- Ba₂ZnTeO₆ (Fm3̄m, No. 225): PBEsol volume per atom 13 Å^3/atom
- (011̄) In₃₁TcTe₁₆S₃₂ surface (P1, No. 1): r2SCAN+rVV10 (remark: may be polar) γ_surf 0.5 J m-2
- Ba₂YInSe₅ (Cmc2₁, No. 36): r2SCAN+rVV10 bulk modulus 40 GPa
- (103) SnGe₂Si surface (I4̄2d, No. 122): PBEsol γ_surf 1.0 J m-2
- Rb₂SbBr₅ (Pnma, No. 62): r2SCAN+rVV10 crystallographic density D_x 4.00 g/cm3, E_compound − E_competing phases 9 meV atom⁻¹, cohesive energy 2.83 eV per atom
- (102) Y₂NiAlGe₅ surface (Amm2, No. 38), spin polarization neglected: r²SCAN γ_surf 1.2 J m-2
- (001) Dy₄As₃S surface (I4/mmm, No. 139): r²SCAN γ_surf 0.8 J m-2
- (111̄) AgV₂O₆ surface (P1̄, No. 2): r²SCAN γ_surf 0.5 J m-2
- LaPt5Ge2 (Immm): r²SCAN volume per atom 18 Å^3/atom
- Ca2Ni3Si5 (Ibam): r²SCAN volume per atom 15 Å^3/atom
- Pb2Tb2O7 (Fd-3m): r²SCAN crystallographic density D_x 9.20 g/cm3, E_compound − E_competing phases -50 meV atom⁻¹
- SrLaAl3O7 (Cmm2): r2SCAN+rVV10 bulk modulus 122 GPa
- CsSH (cesium hydrogen sulfide) (P2₁/m, No. 11), (001) facet: r2SCAN+rVV10 γ_surf 0.1 J m-2
- Ga₂TeS (P3m1, No. 156): an optimally tuned hybrid (PBE-based, with a spin-orbit correction) calculated E_g,dir − E_g,fund (OT hybrid functional) 1.10 eV
- Zr₃NbC₄ (R3̄m, No. 166): r2SCAN+rVV10 crystallographic density D_x 6.88 g/cm3, E_compound − E_competing phases 7 meV atom⁻¹, cohesive energy 7.90 eV per atom, density of states at the Fermi energy 0.25 per eV per atom
- Zn₂Mn₃O₈ (P6₃mc, No. 186): HSE06 (remark: the magnetic order is undecided) net magnetization 0.7 μB/atom
- Zn2AlO2N (Cmc21), Li on Al's site: the study of a defect (r2SCAN, against HSE06's band edges) defect formation energy for a midgap Fermi level, minimized over the allowed atomic chemical potentials 3.93 eV
- perovskite YGaO₃ (Pnma, No. 62), native gallium interstitial (Gaᵢ): r2SCAN, against HSE06's band edges ionization energy of the deepest defect level, measured from the nearer band edge 2.04 eV
- BaAg₂GeS₄ (I4̄2m, No. 121): DD-r2SCANH with spin-orbit coupling calculated electronic band gap 2.1 eV; vs experiment: band gap 2.12 eV (tetragonal)
- hexagonal InGaO₃, neutral vacancy on the gallium sublattice (V_{Ga}), in the gallium-rich limit: r²SCAN defect formation energy 9.8 eV
- Mg₂Ga₂Ti₂O₉ (P3̄c1, No. 165), spin polarization neglected: r2SCAN+U crystallographic density D_x 4.70 g/cm3
- (NH₄)₂PtCl₆ (diammonium hexachloroplatinate) (Fm3̄m, No. 225): r2SCAN+rVV10 volume per atom 13 Å^3/atom
- LiMnFeO₄ (Imma, No. 74): r2SCAN+U bulk modulus 133 GPa
- MgCdSi2P4 (I-4): r²SCAN ion-clamped dielectric constant (r²SCAN) 8.64